Relaxed structures from a DFT study of these cases:
- an N vacancy with added 2 H near the interface of Si3N4 on the polar faces of Al0.25Ga0.75N
- an N vacancy near the interface of Si3N4 on the polar faces of Al0.25Ga0.75N

They can include metastable forms and reference structures, such as a clean host or a free molecule. Learned potentials proposed many of the starting structures, and made any amorphous part.

A periodic cell (Al20Ga55H23N145Si50, charge +3), relaxed in r2SCAN:
293
Lattice="11.4786 0 0 -0.4415 11.4701 0 -0.3003 -0.2072 23.7841" pbc="T T T"
H 7.286 10.31 0.023
N 10.207 1.187 0.48
N 0.054 6.62 0.542
N 9.186 4.396 0.685
N 7.002 1.971 0.786
N 3.848 2.704 0.84
N 0.762 3.51 0.846
N 6.102 5.016 0.772
N 2.137 8.889 0.848
N 10.575 9.671 0.827
N 4.319 11.068 0.78
N 1.648 0.408 0.948
N 3.112 5.795 0.947
N 8.317 7.36 0.925
N 5.256 8.032 0.919
N 7.481 10.411 1.009
Ga 8.749 2.489 1.254
Ga 10.152 7.85 1.339
Al 9.261 10.955 1.322
Ga 6.552 0.269 1.431
Ga 3.37 0.883 1.446
Al 0.418 1.667 1.365
Ga 5.702 3.178 1.408
Ga 10.964 4.86 1.409
Ga 1.806 7.04 1.381
Al 0.852 10.179 1.419
Ga 2.593 4.088 1.464
Ga 7.848 5.563 1.453
Al 4.773 6.261 1.457
Ga 3.913 9.319 1.503
Ga 6.998 8.622 1.55
N 9.239 10.931 3.24
N 0.369 1.748 3.281
N 8.803 2.51 3.263
N 10.977 4.84 3.321
N 10.114 7.836 3.301
N 0.872 10.071 3.333
N 6.54 0.2 3.379
N 3.501 0.948 3.392
N 5.674 3.315 3.365
N 2.586 4.05 3.414
N 7.838 5.54 3.378
N 4.834 6.322 3.382
N 1.746 7.107 3.38
N 3.907 9.315 3.43
N 6.961 8.607 3.461
Ga 1.695 0.438 3.921
Ga 10.109 1.235 3.945
Ga 7.01 2.008 3.93
Al 3.051 5.824 3.927
Ga 10.559 9.644 3.931
Ga 3.913 2.748 3.988
Ga 0.816 3.512 3.969
Ga 9.215 4.281 3.956
Al 6.099 5.051 3.977
Ga -0.02 6.604 3.994
Ga 8.345 7.336 3.979
Al 5.227 8.073 4.014
Al 2.146 8.851 4.001
Ga 7.469 10.429 3.969
Ga 4.355 11.138 4.033
N 1.702 0.457 5.906
N 10.11 1.224 5.907
N 7.002 1.957 5.909
N 3.905 2.749 5.939
N 0.785 3.543 5.935
N 9.267 4.299 5.918
N 6.119 5.04 5.871
N 3.004 5.844 5.863
N 8.347 7.357 5.927
N 5.2 8.128 5.902
N 2.169 8.85 5.914
N 10.547 9.649 5.892
N 7.437 10.454 5.931
N -0.02 6.558 5.955
N 4.379 11.129 5.993
Al 6.558 0.213 6.52
Ga 8.774 2.495 6.505
Ga 5.68 3.252 6.522
Ga 2.58 4.05 6.517
Al 10.998 4.806 6.525
Ga 7.886 5.554 6.492
Ga 4.782 6.318 6.504
Al 1.727 7.095 6.499
Ga 10.128 7.872 6.524
Ga 6.986 8.643 6.49
Al 3.9 9.366 6.515
Ga 0.838 10.144 6.549
Ga 9.226 10.913 6.539
Ga 3.462 0.962 6.553
Ga 0.397 1.737 6.555
N 6.547 0.221 8.435
N 11.012 4.806 8.442
N 1.725 7.099 8.41
N 3.926 9.333 8.418
N 3.429 1.002 8.534
N 0.431 1.706 8.547
N 8.773 2.501 8.463
N 5.642 3.279 8.496
N 2.623 4.01 8.496
N 7.842 5.552 8.453
N 4.834 6.315 8.478
N 10.115 7.915 8.486
N 6.952 8.629 8.453
N 9.232 10.913 8.511
N 0.846 10.194 8.551
Ga 9.226 4.304 9.002
Al 6.107 5.028 9.016
Ga -0.042 6.62 9.047
Ga 8.326 7.372 8.976
Al 5.224 8.091 9.002
Ga 4.32 11.139 9.036
Ga 10.104 1.238 9.099
Ga 6.995 1.999 9.077
Al 3.909 2.756 9.083
Ga 0.856 3.521 9.122
Ga 3.033 5.817 9.074
Ga 2.162 8.866 9.101
Ga 7.439 10.418 9.052
Al 1.728 0.458 9.164
Ga 10.564 9.681 9.194
N 6.136 4.999 10.934
N 8.334 7.386 10.917
N 5.205 8.089 10.904
N 3.915 2.767 11.005
N 9.231 4.316 10.958
N 2.982 5.851 11.046
N -0.039 6.687 11.013
N 7.442 10.421 11.026
N 4.273 11.057 10.997
N 1.707 0.463 11.127
N 10.087 1.305 11.06
N 7.06 1.983 11.071
N 2.188 8.821 11.094
N 0.832 3.507 11.153
N 10.553 9.737 11.298
Ga 7.885 5.6 11.406
Ga 11 4.881 11.533
Ga 4.803 6.28 11.536
Ga 6.958 8.626 11.492
Ga 6.479 0.169 11.568
Al 8.802 2.581 11.569
Ga 5.687 3.224 11.612
Al 1.69 7.091 11.64
Al 3.937 9.282 11.581
Ga 3.509 0.974 11.658
Al 0.363 1.717 11.653
Ga 10.047 7.908 11.704
Ga 9.13 11.045 11.728
Ga 2.621 4.063 11.753
Ga 0.955 10.127 11.864
H 0.231 1.509 13.238
H 3.928 1.19 13.327
N 6.067 -0.057 13.393
N 8.959 2.987 13.389
N 10.746 5.304 13.446
N 6.971 8.321 13.41
N 8.09 5.826 13.516
N 5.129 6.097 13.459
N 2.968 4.309 13.641
N 1.488 7.147 13.559
N 4.092 8.703 13.563
N 5.564 3.156 13.69
Si 8.484 7.584 13.742
N 9 0.032 13.789
H 7.11 5.665 13.789
N 1.58 9.82 13.834
Si 9.229 4.579 13.937
H 4.329 9.652 13.914
H 6.54 3.321 13.955
Si 5.507 7.647 14.041
H 0.209 4.111 14.134
Si 4.578 4.647 14.19
Si 0.097 6.547 14.241
Si 5.452 1.29 14.349
H 0.485 2.516 14.285
Si 2.453 8.388 14.342
H 9.315 11.037 14.321
Si 8.789 1.741 14.549
Si 6.923 11.229 14.462
N 0.527 3.402 14.845
N 7.195 1.414 15.072
Si 2.235 3.87 15.097
Si 0.898 10.596 15.124
N 1.458 0.809 15.391
H 9.135 9.098 15.394
N 9.211 4.346 15.606
N 8.679 8.177 15.593
N 10.666 10.564 15.578
N 3.351 2.688 15.686
N 4.612 0.411 15.758
N 10.078 1.815 15.757
N 5.784 7.635 15.755
N 6.594 10.211 15.77
N 4.699 4.801 15.92
N -0.327 6.768 15.882
N 2.862 8.022 16.005
Si 10.567 3.418 16.051
Si -0.16 0.747 16.172
Si 2.989 1.135 16.162
H 9.109 5.129 16.243
N 1.943 5.218 16.207
Si 7.043 8.666 16.297
Si 4.53 3.308 16.828
Si 9.927 7.592 16.809
Si 4.431 7.899 16.76
N 1.356 10.033 16.755
Si 5.267 10.876 16.788
H 6.414 2.043 16.902
Si 3.455 5.377 17.041
Si 0.533 5.671 17.065
Si -0.277 10.189 17.223
N 4.297 9.542 17.39
N -0.376 4.145 17.462
Si 2.562 9.143 17.476
N 5.683 2.33 17.559
H 6.831 6.014 17.659
N 2.58 1.341 17.796
N 10.387 8.896 17.833
N -0.135 0.299 17.883
N 9.401 6.417 17.891
N 4.082 6.672 17.938
N 6.865 0.114 18.028
N 3.473 3.982 18.021
N 7.146 8.756 17.991
H 2.094 0.589 18.259
N 0.619 6.704 18.442
Si 7.93 5.965 18.637
H 8.679 2.111 18.686
Si 7.389 10.36 18.746
Si 2.678 2.716 18.805
Si 10.063 3.837 18.94
Si 5.907 1.267 19.015
N 9.65 2.169 18.977
N 8.374 4.41 19.184
Si 10.575 6.475 19.235
N 2.11 8.825 19.187
Si 10.373 0.659 19.322
N 8.998 10.643 19.364
Si 10.125 9.275 19.546
Si 6.519 8.109 19.576
Si 4.298 6.251 19.682
N 4.982 -0.087 19.797
N 1.311 3.006 19.831
Si 1.622 7.245 19.817
N 10.943 4.943 19.919
N 3.85 2.276 19.951
N 5.439 4.878 19.996
N 2.583 5.836 20.118
N 7.514 6.838 20.078
N 4.908 7.904 20.105
N 6.426 2.462 20.217
N 9.902 7.732 20.157
N 6.652 9.736 20.163
Si 7.125 4.033 20.302
N 2.153 0.301 20.359
Si 1.145 4.627 20.49
N -0.013 9.865 20.481
Si 1.737 10.046 20.454
Si 4.914 3.35 20.616
Si 3.788 0.721 20.654
Si 4.792 9.723 20.662
Si 1.14 1.573 20.929
N 11.003 0.907 21.013
H -0.367 10.681 21.002
Si 8.705 7.338 21.332
N 0.714 7.34 21.405
H 0.184 8.211 21.377
N 3.153 9.859 21.529
Si 7.272 10.077 21.777
N 8.379 0.264 22.009
N 7.36 4.312 22.031
N 0.782 4.81 22.186
N 9.562 6.005 22.209
N 8.221 8.726 22.152
H 7.574 0.807 22.347
N 4.087 0.928 22.325
N 4.52 3.631 22.262
N 5.542 10.132 22.253
Si 9.813 1.237 22.406
N 1.684 2.281 22.401
N 10.12 3.016 22.377
H 5.479 6.122 22.384
Si -0.15 6.223 22.521
Si 8.969 4.382 22.7
Si 5.774 4.738 22.809
Si 4.067 10.816 22.822
Si 3.439 2.397 22.91
Si 0.381 3.33 22.911
H 1.915 8.664 23.611
H 10.23 9.443 23.587
H 7.956 7.305 23.698
H 4.984 7.882 23.682

A periodic cell (Al20Ga55H23N145Si50, charge +3), relaxed in r2SCAN:
293
Lattice="11.4786 0 0 -0.4415 11.4701 0 -0.3003 -0.2072 23.7841" pbc="T T T"
H 7.299 10.302 0.025
N 10.213 1.19 0.48
N 0.058 6.622 0.546
N 9.191 4.398 0.688
N 7.008 1.97 0.789
N 3.852 2.704 0.842
N 0.766 3.511 0.848
N 6.107 5.016 0.775
N 2.144 8.888 0.85
N 10.581 9.671 0.829
N 4.324 11.069 0.783
N 8.323 7.36 0.929
N 5.263 8.032 0.921
N 1.655 0.407 0.951
N 3.118 5.795 0.954
N 7.488 10.41 1.011
Ga 8.756 2.489 1.252
Ga 10.157 7.85 1.341
Al 9.268 10.956 1.32
Ga 6.558 0.267 1.429
Ga 3.377 0.883 1.445
Al 0.423 1.667 1.363
Ga 5.707 3.177 1.407
Ga 10.968 4.861 1.411
Ga 1.811 7.04 1.381
Al 0.859 10.178 1.419
Ga 2.598 4.087 1.465
Ga 7.852 5.562 1.456
Al 4.78 6.26 1.459
Ga 3.92 9.319 1.504
Ga 7.005 8.621 1.552
N 9.247 10.928 3.241
N 0.377 1.745 3.281
N 8.81 2.506 3.263
N 10.983 4.837 3.325
N 10.122 7.833 3.305
N 0.879 10.068 3.334
N 6.548 0.195 3.38
N 3.51 0.945 3.393
N 5.681 3.312 3.367
N 2.594 4.046 3.415
N 7.845 5.537 3.382
N 4.843 6.319 3.385
N 1.753 7.103 3.383
N 3.916 9.311 3.432
N 6.969 8.603 3.464
Ga 1.703 0.436 3.918
Ga 10.117 1.231 3.943
Ga 7.016 2.003 3.928
Al 3.06 5.82 3.924
Ga 10.567 9.641 3.93
Ga 3.921 2.744 3.987
Ga 0.824 3.507 3.967
Ga 9.221 4.277 3.956
Al 6.106 5.047 3.978
Ga -0.012 6.6 3.994
Ga 8.352 7.333 3.98
Al 5.235 8.069 4.016
Al 2.155 8.847 4
Ga 7.476 10.425 3.969
Ga 4.363 11.134 4.034
N 1.713 0.451 5.903
N 10.119 1.217 5.906
N 7.009 1.948 5.909
N 3.914 2.742 5.938
N 0.796 3.534 5.934
N 9.274 4.29 5.921
N 6.129 5.034 5.874
N 3.017 5.837 5.862
N 8.358 7.351 5.932
N 5.212 8.121 5.905
N 2.181 8.844 5.914
N 10.557 9.643 5.895
N 7.445 10.446 5.933
N -0.011 6.55 5.961
N 4.388 11.121 5.995
Al 6.567 0.204 6.522
Ga 8.781 2.484 6.503
Ga 5.689 3.244 6.522
Ga 2.592 4.043 6.514
Al 11.007 4.793 6.519
Ga 7.895 5.547 6.492
Ga 4.793 6.311 6.507
Al 1.742 7.087 6.493
Ga 10.137 7.866 6.522
Ga 6.996 8.637 6.494
Al 3.912 9.359 6.518
Ga 0.851 10.14 6.544
Ga 9.233 10.907 6.537
Ga 3.472 0.956 6.554
Ga 0.406 1.728 6.553
N 6.558 0.206 8.438
N 11.02 4.785 8.438
N 1.744 7.088 8.404
N 3.942 9.321 8.421
N 3.44 0.994 8.534
N 0.44 1.692 8.544
N 8.779 2.485 8.462
N 5.652 3.269 8.496
N 2.636 4.002 8.494
N 7.853 5.547 8.458
N 4.848 6.307 8.482
N 10.131 7.905 8.496
N 6.968 8.618 8.461
N 0.862 10.187 8.547
N 9.238 10.905 8.511
Ga 9.228 4.285 8.992
Al 6.117 5.016 9.02
Ga -0.018 6.596 9.01
Ga 8.338 7.363 8.977
Al 5.24 8.08 9.012
Ga 4.329 11.131 9.043
Ga 10.113 1.227 9.105
Ga 6.999 1.985 9.078
Al 3.919 2.747 9.09
Ga 0.875 3.501 9.114
Ga 3.049 5.805 9.079
Ga 2.175 8.857 9.1
Ga 7.449 10.407 9.067
Al 1.742 0.451 9.168
Ga 10.58 9.688 9.173
N 9.229 4.29 10.949
N 6.153 4.986 10.934
N 8.37 7.378 10.942
N 5.234 8.075 10.916
N 3.919 2.761 11.008
N -0.011 6.638 10.988
N 7.456 10.404 11.042
N 4.279 11.044 10.997
N 1.714 0.453 11.123
N 10.094 1.286 11.066
N 7.059 1.965 11.067
N 0.847 3.489 11.144
N 2.997 5.842 11.052
N 2.196 8.807 11.088
N 10.569 9.73 11.307
Ga 7.899 5.589 11.411
Ga 11 4.833 11.476
Ga 4.82 6.264 11.543
Ga 6.986 8.609 11.53
Ga 6.482 0.152 11.576
Al 8.797 2.553 11.565
Ga 5.69 3.209 11.619
Al 1.706 7.077 11.642
Ga 10.109 7.895 11.552
Al 3.949 9.267 11.576
Ga 3.515 0.965 11.683
Al 0.373 1.702 11.663
Ga 2.631 4.055 11.775
Ga 9.134 11.035 11.765
Ga 0.978 10.126 11.874
H 0.231 1.528 13.244
H 3.89 1.159 13.312
N 6.079 -0.064 13.401
N 8.928 2.947 13.389
N 10.742 5.234 13.441
N 7.003 8.282 13.433
N 8.084 5.792 13.483
N 5.153 6.07 13.461
N 1.385 7.176 13.54
N 4.077 8.675 13.548
N 5.566 3.134 13.703
N 2.96 4.331 13.656
H 7.085 5.648 13.721
N 9.015 -0.006 13.808
N 1.579 9.833 13.829
Si 9.165 4.524 13.94
H -0.059 4.553 13.913
H 4.304 9.619 13.916
H 6.541 3.312 13.961
Si -0.193 6.809 14.027
Si 8.45 7.519 13.967
Si 5.5 7.627 14.05
H 0.429 2.67 14.249
Si 4.57 4.633 14.213
Si 2.42 8.382 14.32
Si 5.501 1.285 14.376
H 9.314 10.982 14.367
Si 6.936 11.19 14.474
Si 8.807 1.701 14.565
N 0.526 3.441 14.933
N 7.213 1.385 15.089
Si 2.177 3.893 15.102
Si 0.898 10.612 15.123
N 1.5 0.813 15.382
N 10.669 10.621 15.549
N 9.244 4.377 15.602
N 3.357 2.726 15.684
N 8.537 7.933 15.658
N 4.626 0.43 15.755
N 10.082 1.837 15.755
N 5.716 7.647 15.754
N 6.584 10.18 15.775
N 4.722 4.817 15.937
N -0.282 6.943 15.867
Si 10.621 3.44 16.017
H 0.507 7.59 16.041
N 2.806 8.032 15.997
Si -0.125 0.795 16.145
Si 3.009 1.169 16.147
H 9.058 5.133 16.25
N 1.954 5.239 16.25
Si 7.043 8.616 16.289
Si 4.538 3.317 16.829
Si 9.775 7.658 16.823
Si 4.382 7.912 16.753
N 1.293 9.998 16.751
Si 5.267 10.869 16.782
H 6.417 2.037 16.906
Si 3.469 5.375 17.059
Si 0.558 5.61 17.131
Si -0.346 10.218 17.188
N 4.258 9.557 17.377
N 11.079 4.166 17.47
Si 2.531 9.17 17.486
N 5.691 2.337 17.562
H 6.835 6.025 17.662
N 2.592 1.346 17.788
N 10.333 8.927 17.829
N -0.145 0.327 17.867
N 9.414 6.419 17.905
N 4.064 6.69 17.945
N 6.857 0.111 18.023
N 3.494 3.984 18.038
N 7.132 8.756 17.993
H 2.07 0.6 18.224
N 0.62 6.73 18.429
H 8.701 2.127 18.615
Si 7.931 5.976 18.644
Si 7.384 10.36 18.739
Si 2.685 2.716 18.805
Si 5.91 1.27 19.014
N 9.644 2.189 18.989
Si 10.054 3.857 18.953
N 8.371 4.422 19.193
Si 10.576 6.499 19.234
N 2.101 8.838 19.197
Si 10.37 0.678 19.31
N 8.991 10.665 19.368
Si 6.517 8.117 19.575
Si 10.117 9.3 19.552
Si 4.295 6.264 19.685
N 4.984 -0.082 19.802
N 1.312 3.017 19.828
Si 1.623 7.258 19.824
N 10.952 4.966 19.919
N 3.844 2.281 19.963
N 5.437 4.89 20.004
N 2.577 5.845 20.121
N 7.515 6.849 20.084
N 4.906 7.914 20.111
N 6.421 2.47 20.219
N 9.903 7.752 20.161
N 6.653 9.743 20.165
Si 7.123 4.038 20.306
N 2.152 0.31 20.361
Si 1.149 4.635 20.494
N -0.02 9.88 20.49
Si 1.73 10.058 20.462
Si 4.911 3.358 20.617
Si 3.788 0.725 20.658
Si 4.793 9.73 20.664
Si 1.14 1.584 20.925
N 11.002 0.923 21.007
H -0.371 10.703 21.002
Si 8.706 7.352 21.334
N 0.712 7.35 21.407
H 0.181 8.222 21.38
N 3.151 9.867 21.533
Si 7.273 10.087 21.776
N 8.379 0.273 22.015
N 7.361 4.317 22.035
N 0.784 4.817 22.191
N 9.563 6.014 22.212
N 8.223 8.737 22.159
N 4.088 0.931 22.331
N 4.521 3.638 22.266
N 5.544 10.137 22.256
H 7.575 0.815 22.358
Si 9.815 1.245 22.399
N 1.684 2.289 22.4
N 10.122 3.025 22.379
H 5.482 6.128 22.393
Si -0.151 6.229 22.521
Si 8.97 4.389 22.701
Si 5.776 4.742 22.811
Si 4.068 10.819 22.824
Si 3.441 2.402 22.91
Si 0.383 3.336 22.912
H 1.922 8.663 23.613
H 10.235 9.442 23.589
H 7.962 7.304 23.702
H 4.992 7.881 23.684

A periodic cell (Al20Ga55H23N145Si50, charge +3), relaxed in r2SCAN:
293
Lattice="11.4786 0 0 -0.4415 11.4701 0 -0.3003 -0.2072 23.7841" pbc="T T T"
H 7.3 10.308 0.026
N 10.213 1.191 0.48
N 0.058 6.623 0.543
N 9.19 4.399 0.687
N 7.008 1.971 0.787
N 3.852 2.706 0.842
N 0.765 3.513 0.848
N 6.106 5.017 0.773
N 10.582 9.672 0.829
N 4.324 11.071 0.785
N 8.323 7.362 0.927
N 5.263 8.034 0.921
N 2.145 8.89 0.851
N 1.655 0.409 0.95
N 3.119 5.797 0.953
N 7.488 10.412 1.012
Ga 8.756 2.491 1.254
Ga 10.157 7.852 1.341
Al 9.269 10.958 1.323
Ga 6.559 0.269 1.432
Ga 3.377 0.885 1.447
Al 0.423 1.669 1.364
Ga 5.709 3.179 1.408
Ga 10.967 4.863 1.41
Ga 1.811 7.042 1.382
Al 0.859 10.18 1.421
Ga 2.598 4.09 1.465
Ga 7.852 5.565 1.454
Al 4.78 6.262 1.459
Ga 3.921 9.321 1.506
Ga 7.006 8.623 1.552
N 9.248 10.93 3.243
N 0.377 1.747 3.281
N 8.811 2.509 3.263
N 10.984 4.839 3.323
N 10.124 7.835 3.304
N 0.881 10.07 3.335
N 6.551 0.198 3.382
N 3.512 0.947 3.393
N 5.684 3.314 3.366
N 2.596 4.048 3.415
N 7.847 5.54 3.379
N 4.846 6.321 3.385
N 1.755 7.105 3.383
N 3.919 9.313 3.434
N 6.972 8.606 3.463
Ga 1.704 0.438 3.919
Ga 10.117 1.234 3.945
Ga 7.019 2.006 3.933
Al 3.063 5.822 3.925
Ga 10.568 9.642 3.932
Ga 3.925 2.746 3.987
Ga 0.824 3.51 3.966
Ga 9.222 4.28 3.957
Al 6.11 5.049 3.979
Ga -0.011 6.602 3.995
Ga 8.354 7.335 3.981
Al 5.24 8.072 4.018
Al 2.158 8.85 4.001
Ga 7.478 10.426 3.973
Ga 4.366 11.137 4.035
N 1.716 0.453 5.903
N 10.119 1.219 5.907
N 7.013 1.952 5.912
N 3.921 2.744 5.937
N 0.797 3.537 5.932
N 9.275 4.295 5.92
N 6.136 5.037 5.874
N 3.022 5.839 5.862
N 8.361 7.353 5.929
N 5.22 8.125 5.908
N 2.186 8.847 5.915
N 10.558 9.644 5.895
N 7.448 10.447 5.937
N -0.008 6.553 5.96
N 4.393 11.126 5.995
Al 6.572 0.209 6.525
Ga 8.784 2.491 6.509
Ga 5.694 3.251 6.528
Ga 2.594 4.042 6.507
Al 11.007 4.795 6.52
Ga 7.9 5.554 6.501
Ga 4.801 6.313 6.505
Al 1.745 7.089 6.489
Ga 10.138 7.868 6.526
Ga 7.005 8.637 6.504
Al 3.919 9.363 6.515
Ga 0.851 10.142 6.542
Ga 9.235 10.909 6.542
Ga 3.476 0.959 6.553
Ga 0.407 1.73 6.551
N 6.565 0.213 8.441
N 11.021 4.787 8.437
N 1.751 7.09 8.402
N 3.951 9.328 8.419
N 3.444 0.997 8.532
N 0.442 1.692 8.54
N 8.784 2.495 8.466
N 5.659 3.279 8.503
N 2.639 3.997 8.484
N 7.86 5.558 8.463
N 4.858 6.31 8.48
N 10.136 7.905 8.494
N 6.981 8.616 8.473
N 0.86 10.188 8.545
N 9.241 10.906 8.515
Ga 9.227 4.298 9.012
Al 6.132 5.027 9.035
Ga -0.017 6.597 9.007
Ga 8.355 7.363 9.02
Al 5.249 8.084 9.01
Ga 4.337 11.139 9.04
Ga 10.115 1.23 9.105
Ga 7.006 1.994 9.083
Al 3.926 2.75 9.088
Ga 0.874 3.503 9.108
Ga 3.061 5.797 9.053
Ga 2.182 8.867 9.076
Ga 7.452 10.41 9.072
Al 1.743 0.453 9.161
Ga 10.576 9.68 9.184
N 6.159 5.004 10.949
N 5.237 8.085 10.913
N 3.926 2.762 11.008
N 9.23 4.307 10.96
N 3.009 5.823 11.023
N 0.018 6.633 10.979
N 8.405 7.389 10.985
N 4.287 11.057 10.993
N 1.715 0.448 11.116
N 10.095 1.289 11.065
N 7.064 1.979 11.074
N 0.851 3.481 11.134
N 2.205 8.819 11.078
N 7.453 10.41 11.051
N 10.565 9.726 11.296
Ga 11.007 4.829 11.484
Ga 7.895 5.604 11.513
Ga 4.819 6.275 11.535
Al 1.743 7.077 11.541
Ga 7 8.607 11.526
Ga 6.487 0.169 11.579
Al 8.808 2.568 11.572
Ga 5.697 3.228 11.621
Al 3.961 9.287 11.56
Ga 3.514 0.967 11.686
Al 0.373 1.7 11.658
Ga 10.155 7.88 11.658
Ga 2.631 4.04 11.756
Ga 0.955 10.122 11.839
Ga 9.136 11.037 11.761
H 0.245 1.52 13.239
H 3.84 1.15 13.301
N 6.077 -0.03 13.406
N 8.963 2.959 13.39
N 10.827 5.218 13.449
N 6.935 8.291 13.437
N 8.154 5.788 13.469
N 4.994 6.133 13.456
N 1.561 7.032 13.552
N 4.076 8.753 13.551
N 5.547 3.164 13.706
N 2.906 4.373 13.669
N 9.011 0.007 13.807
H 2.027 6.113 13.76
N 1.461 9.703 13.829
H 0.014 4.558 13.92
Si 9.198 4.552 13.933
Si -0.241 6.877 13.937
H 4.332 9.699 13.901
H 6.515 3.39 13.959
Si 5.441 7.643 14.047
Si 8.182 7.347 14.058
Si 4.551 4.667 14.21
H 0.435 2.638 14.265
Si 2.476 8.402 14.335
Si 5.528 1.32 14.393
H 9.303 10.988 14.368
Si 6.938 11.212 14.476
Si 8.818 1.722 14.561
N 0.542 3.382 14.976
N 7.221 1.409 15.096
Si 2.172 3.861 15.126
Si 0.861 10.56 15.124
N 1.515 0.759 15.366
N 9.268 4.377 15.596
N 10.644 10.617 15.554
N 3.365 2.711 15.673
N 8.507 7.906 15.652
N 4.635 0.433 15.752
N 10.078 1.827 15.769
N -0.285 6.951 15.836
N 5.703 7.661 15.752
N 6.583 10.195 15.774
N 4.704 4.823 15.935
Si 10.623 3.429 16.026
H 0.487 7.615 16.019
N 2.816 8.027 15.997
Si -0.12 0.789 16.139
Si 3.012 1.151 16.136
N 1.947 5.24 16.238
H 9.065 5.12 16.252
Si 7.026 8.633 16.293
Si 4.535 3.321 16.825
Si 9.771 7.642 16.803
Si 4.383 7.915 16.769
N 1.263 9.955 16.751
Si 5.266 10.877 16.785
H 6.425 2.054 16.916
Si 3.457 5.377 17.059
Si 0.543 5.623 17.111
Si -0.371 10.212 17.191
N 4.247 9.566 17.378
N 11.083 4.169 17.474
Si 2.522 9.168 17.495
N 5.687 2.345 17.563
H 6.833 6.024 17.657
N 2.58 1.342 17.775
N 10.295 8.923 17.818
N -0.141 0.323 17.867
N 9.413 6.413 17.898
N 6.848 0.118 18.026
N 3.481 3.979 18.029
N 4.055 6.69 17.95
N 7.118 8.763 17.993
H 2.045 0.603 18.205
N 0.615 6.738 18.418
H 8.706 2.129 18.609
Si 7.93 5.974 18.638
Si 7.376 10.368 18.742
Si 2.681 2.709 18.799
Si 5.895 1.276 19.018
N 9.647 2.191 18.987
Si 10.056 3.86 18.95
N 8.37 4.422 19.193
Si 10.575 6.499 19.227
N 2.102 8.836 19.201
Si 10.37 0.679 19.309
N 8.985 10.669 19.365
Si 10.103 9.296 19.546
Si 6.513 8.118 19.577
Si 4.291 6.263 19.689
N 4.979 -0.087 19.803
N 1.317 3.014 19.83
Si 1.617 7.256 19.821
N 3.856 2.271 19.944
N 10.954 4.969 19.917
N 5.431 4.889 20
N 2.571 5.843 20.118
N 7.513 6.848 20.078
N 4.903 7.913 20.112
N 6.42 2.47 20.221
N 9.899 7.748 20.157
N 6.649 9.744 20.167
Si 7.122 4.037 20.306
N 2.148 0.31 20.36
Si 1.148 4.634 20.493
N -0.027 9.879 20.476
Si 1.724 10.057 20.464
Si 4.909 3.356 20.614
Si 3.784 0.721 20.659
Si 4.788 9.729 20.667
Si 1.137 1.582 20.927
N 10.999 0.921 21.007
H -0.379 10.704 20.986
Si 8.703 7.348 21.332
N 0.708 7.351 21.404
H 0.175 8.22 21.376
N 3.145 9.867 21.536
Si 7.27 10.086 21.778
N 8.377 0.271 22.017
N 7.358 4.319 22.034
N 0.783 4.817 22.189
N 9.561 6.013 22.21
N 8.221 8.734 22.155
N 4.085 0.932 22.33
N 4.514 3.638 22.262
N 5.54 10.136 22.257
H 7.574 0.812 22.365
Si 9.812 1.244 22.402
N 1.682 2.288 22.401
N 10.12 3.025 22.378
H 5.476 6.127 22.389
Si -0.152 6.229 22.52
Si 8.968 4.389 22.701
Si 5.771 4.742 22.809
Si 4.065 10.82 22.827
Si 3.438 2.402 22.911
Si 0.381 3.337 22.913
H 1.924 8.666 23.614
H 10.237 9.445 23.589
H 7.962 7.306 23.7
H 4.991 7.884 23.684
